First-principles data

| Compound | Space group | Method | Remark | Alloy formation enthalpy from the Fd-3m parent compounds TiS2 and HfS2 [meV/atom] |
|---|---|---|---|---|
| HfTiS4 | #74 | GGA-PBEsol | doubtful: the cell and its end members may not have kept one structure | 12.28 |